Fe2P-type Pd₂Ge, substitutional Ag impurity at the Pd site (11-fold site), 16.7% Ag doping
functional: optB88-vdW
electronic density of states near the Fermi level (within about 0.4 eV): 0.209 states/eV per atom

tetragonal LaRhPdSi₂ in I4̄m2, neutral missing Pd atom, calculated in a cell of 25 atoms
functional: GGA-PBEsol
electronic density of states near the Fermi level (within about 0.4 eV): 0.667 states/eV per atom

hexagonal Sr₅Ir₃O₁₂ in P6̄2m, substitutional Ru impurity at the Ir site, substitution level 1/6
functional: r²SCAN
remark: doubtful: the cells may be in different spin or electronic states, so their differences needn't come from the stated change
electronic density of states near the Fermi level (within about 0.4 eV): 0.289 states/eV per atom

TaMo3Se7Te in P3m1, neutral O interstitial, 36-atom cell
functional: r²SCAN
remark: doubtful: the cells may differ in a second way, such as a distortion that only some of them made, so their differences needn't come from the stated change
electronic density of states near the Fermi level (within about 0.4 eV): 0.244 states/eV per atom

tetragonal TiTaC₂ in I4₁/amd
functional: r²SCAN-L
electronic density of states near the Fermi level (within about 0.4 eV): 0.283 states/eV per atom

cubic Ti₆PdBi in Pm3̄, substitutional Ge impurity at the Bi site, substitution level 1/4
functional: GGA-PBEsol
electronic density of states near the Fermi level (within about 0.4 eV): 1.132 states/eV per atom

orthorhombic HfNb₆MoN₈ in Pmm2, substitutional vanadium impurity at the Nb site (site 3 of 6), substitution level 1/12
functional: HSE
electronic density of states near the Fermi level (within about 0.4 eV): 0.164 states/eV per atom

trigonal Co₄Pd₃Ni₃ in P3m1
functional: HSE
electronic density of states near the Fermi level (within about 0.4 eV): 0.423 states/eV per atom
spin polarisation in the vicinity of the Fermi level: -42.99 %
max. atomic spin moment m_s: 2.311 Bohr magnetons

hexagonal Sc₅Sb₃S in P6₃/mcm
functional: GGA-PBEsol
electronic density of states near the Fermi level (within about 0.4 eV): 0.702 states/eV per atom
Hill-averaged shear modulus G_H: 56.89 GPa
VRH-averaged elastic modulus E: 140.6 GPa
elastic stiffness c11: 186.4 GPa
elastic stiffness c12: 60.27 GPa
elastic stiffness c13: 43.54 GPa

hexagonal CaPt₃B in P6̄m2, neutral Ca antisite on the Pt site, calculated in a cell of 30 atoms
functional: r²SCAN+SOC
electronic density of states near the Fermi level (within about 0.4 eV): 0.297 states/eV per atom

Mo2Se3Te in Pm, W substituting for Mo (next to 2 Mo, 5 Se and 1 Te), 1 in 8
functional: DFT-LDA
electronic density of states near the Fermi level (within about 0.4 eV): 0.320 states/eV per atom

face-centered cubic Al
functional: DFT-LDA
electronic density of states near the Fermi level (within about 0.4 eV): 0.386 states/eV per atom

tetragonal La₂Pd₂PAsO₂ in P4mm
functional: r²SCAN
electronic density of states near the Fermi level (within about 0.4 eV): 0.379 states/eV per atom

tetragonal BaSr₂Ca₃ in P4/mmm, substitutional Y impurity at the Sr site, substitution level 1/8
functional: GGA-PBEsol
electronic density of states near the Fermi level (within about 0.4 eV): 1.448 states/eV per atom

MnPd2Ga in P4/mmm
functional: GGA-PBEsol
electronic density of states near the Fermi level (within about 0.4 eV): 0.517 states/eV per atom
spin polarisation in the vicinity of the Fermi level: -59.38 %
max. atomic spin moment m_s: 3.852 Bohr magnetons

rhombohedral TaWS₂Se₂ in R3m
functional: r²SCAN+D3(BJ)
remark: doubtful: the average over energy may be far from the value at the Fermi level itself, and can even change the other way
electronic density of states near the Fermi level (within about 0.4 eV): 0.348 states/eV per atom